{"compound": "Rb₂CuAuI₆", "space_group": "I4/mmm", "method": "DFT (r2SCAN)", "electron effective mass [m_e]": 0.37}